| Crystal | Symmetry | System | Method | Lowest optical phonon at the zone centre (negative if imaginary) [cm⁻¹] |
|---|---|---|---|---|
| LaNiGa5 | P4/mmm | - | GGA-PBEsol | 50.26 |
| orthorhombic W₂Pd₂AgAu | Imma | - | EAM (force field) | 49.00 |
| Lu | P63/mmc | -1.5% uniaxial strain along [11-20] | r²SCAN | 67.87 |
| monoclinic Sr₂Ca₃Pt₂ | C2/m | - | PET-OMat-S (machine-learned potential) | 49.41 |
| Fe3Co3Pd2 | Fmmm | - | EAM (force field) | 77.49 |
| URhSi5 | P4/mmm | - | r²SCAN | -64.83 |
| hexagonal LuIrAl | P6̄2m | -3.6% (0001) biaxial strain, out-of-plane dimension fixed | PET-OMAD-S (machine-learned potential) | 85.72 |
| triclinic Si₂₄H₅₆BiI₉N₄ | P1̄ | - | r²SCAN | 14.03 |